Simulation summary

PBEsol+DMFT at 600 K, paramagnetic predicts that SrLaTi2O6 (No. 121) has a m*/m_DFT from DMFT of 1.4, a DMFT Sommerfeld coefficient per mole of formula units of 11.8 mJ/(mol K²), a maximum instantaneous local moment along a single axis (DMFT) of 1.26 μB, a max. long-lived local moment mz (DMFT, PM phase) of 0.2 μB and a paramagnetic DMFT band gap of 0.0 eV.
PBEsol+DMFT at 600 K with a fixed double counting, paramagnetic gives CsK2Cu2Cl7 (No. 68) (double counting: fixed, kelvin: 600) a m*/m_DFT from DMFT of 1.4, a DMFT Sommerfeld coefficient per mole of formula units of 9.2 mJ/(mol K²), a max. long-lived local moment mz (DMFT, PM phase) of 0.2 μB and a maximum instantaneous local moment along a single axis (DMFT) of 0.69 μB.